{"compound": "Na6Ga2As3P", "space_group": "Cm, #8", "method": "r²SCAN", "volume [Å³ per atom]": 24}